Calculated properties

r2SCAN run on FeRh2Se4 (P-1) finished: largest on-site spin moment = 3.297 Bohr magnetons
vdW-DF-cx run on CuTi2O5 (C2/c) (remark: doubtful: the run may have ended in a false, metastable or unconverged electronic or spin state) finished: largest on-site spin moment = 0.001 Bohr magnetons
HSE06 run on trigonal LaNiO₆At (P312), Hᵢ× defect, 27-atom supercell (remark: doubtful: differences from other cells or methods may come from unequal k-meshes, smearings or other settings) finished: largest on-site spin moment = 0.322 Bohr magnetons
PBEsol run on orthorhombic Ca₂VO₄ (010) surface (Pbam), 13.7 Å thick layer finished: largest on-site spin moment = 0.814 Bohr magnetons
r2SCAN run on cubic perovskite KNiF₃ finished: largest on-site spin moment = 1.702 Bohr magnetons [experimental value: ordered moment 2.2 μB (perovskite, for Ni)]
r2SCAN run on tetragonal ReCr₂O₆ (100) surface (P4₂/mnm), 9.0 Å thick layer finished: largest on-site spin moment = 2.540 Bohr magnetons
r2SCAN run on Cs2V5O13 (I4mm) finished: largest on-site spin moment = 0.603 Bohr magnetons
PBEsol run on trigonal Li₂ReI₆ (P3̄1m) (remark: not the ground state) finished: largest on-site spin moment = 2.506 Bohr magnetons
TM run on hexagonal CeNiAs (P6̄m2) finished: largest on-site spin moment = 0.628 Bohr magnetons
HSE06 run on trigonal RbMgCrF₆ (112̄0) surface (P312), 10.5 Å thick layer finished: largest on-site spin moment = 2.583 Bohr magnetons
HSE06 run on trigonal RbMnVCl₆ (112̄0) surface (P312), 12.6 Å thick layer finished: largest on-site spin moment = 4.601 Bohr magnetons
PBEsol run on Ni3Se4O10Cl2 (C2/m) (remark: not the ground state) finished: largest on-site spin moment = 1.547 Bohr magnetons
HSE06 run on monoclinic BaSrCrO₄ (P2₁/m) finished: largest on-site spin moment = 1.596 Bohr magnetons
DD-RSH-CAM run on hexagonal Ba₂SrCl₆ (P6̄2m), Se_Cl defect (12-fold site), on 1 of 36 sublattice sites (remark: doubtful: differences from other cells or methods may come from unequal k-meshes, smearings or other settings) finished: largest on-site spin moment = 0.536 Bohr magnetons
HSE06 run on Cu3AgBi2O8 (P-1) finished: largest on-site spin moment = 0.681 Bohr magnetons
BLYP run on trigonal Ba₃HfFe₂O₉ (P3̄m1) (remark: doubtful: the moment doesn't fit the electron count, so bands are partly filled on this k-mesh) finished: largest on-site spin moment = 3.126 Bohr magnetons
MS2 run on D03 Fe₃Si finished: largest on-site spin moment = 2.425 Bohr magnetons [experimental value: ordered moment 2.2 μB (DO3, for Fe, B site)]
HSE06 run on monoclinic FeHgO (100) surface (C2/m), 4.3 Å thick layer finished: largest on-site spin moment = 3.302 Bohr magnetons
BEEF-vdW run on tetragonal Cs₂RhF₄Cl₂ (100) surface (I4/mmm), 13.8 Å thick layer finished: largest on-site spin moment = 0.723 Bohr magnetons
HSE06 run on Rb2K2CdP2 (R-3m), Sr substituting for Rb, 1 in 8 finished: largest on-site spin moment = 0.023 Bohr magnetons
HSE12 run on Cs2IrCl4Br2 (I4/mmm), (100) surface, 11.1 Å film finished: largest on-site spin moment = 0.702 Bohr magnetons
EV93 run on Cs2MnBr6 (Fm-3m) finished: largest on-site spin moment = 3.133 Bohr magnetons
PBEsol run on monoclinic CuCrGeS₄ (C2/m) (remark: doubtful: it relaxed to a cell whose proportions differ from the given one's by over 8%) finished: largest on-site spin moment = 2.410 Bohr magnetons
PBEsol run on tetragonal Sr₆Hf₆HO₁₇ (I422) (remark: doubtful: the moment doesn't fit the electron count, so bands are partly filled on this k-mesh) finished: largest on-site spin moment = 0.048 Bohr magnetons